Simulation summary

gaseous Sr(allyl), name: (allyl)strontium by ωB97M-V//ωB97X-D3(BJ) => Sr 5s share of the extra electron's orbital in the relaxed anion 87 %, share of the extra electron's orbital in the relaxed anion that lies outside the free atoms' occupied shells 10 %, root-mean-square radius of the extra electron's orbital in the relaxed anion 3.1 Å
gaseous SrCl, name: strontium monochloride by ωB97M-V//ωB97X-D3(BJ) => Sr 5s share of the extra electron's orbital in the relaxed anion 87 %, share of the extra electron's orbital in the relaxed anion that lies outside the free atoms' occupied shells 10 %, root-mean-square radius of the extra electron's orbital in the relaxed anion 3.0 Å